| Crystal | Space group | Case | Functional | Result |
|---|---|---|---|---|
| tetragonal B2 C2 Ca1 | I4/mcm | (100) facet, 10.7 Å film | PET-OMAD-S (machine-learned potential) | surface energy σ 2.76 J/m^2 |
| orthorhombic Co3 La2 Ni1 Si4 | C222 | - | r2SCAN | unit-cell edge length a 5.745 Å; b 5.755 Å; unit-cell edge length c 9.835 Å |